r²SCAN+rVV10 gives Co4Ni in I4/m a total magnetic moment per atom of 1.62 μ_B/atom.
vdW-DF-C09 predicts that MnPd5 in Cmmm has a total magnetic moment per atom of 0.81 μ_B/atom.
revTPSS gives Hf2MnRu in Fm-3m a total magnetic moment per atom of 0.09 μ_B/atom.
DFT-PBEsol predicts that Na2RuCl6 in R-3 has a total magnetic moment per atom of 0.22 μ_B/atom.